PBEsol on rescaled r²SCAN geometries predicts that the bound P–vacancy pair, with the vacancy on the Ti site, in orthorhombic titanium disilicide (TiSi2) [Fddd] (remark: not checked against measurements; the lowest interstitial has a host atom off its site, which may take a high barrier to reach; in the undisturbed crystal it would dissolve less, bind to vacancies more strongly and perhaps move faster) has a log₁₀(N_vac/N_host) for a trapped P fraction of 0.5 at T = 100 °C of -32.4, a log₁₀(N_vac/N_host) for a trapped P fraction of 0.5 at T = 400 °C of -18.0 and a log₁₀(N_vac/N_host) for a trapped P fraction of 0.5 at T = 800 °C of -11.3.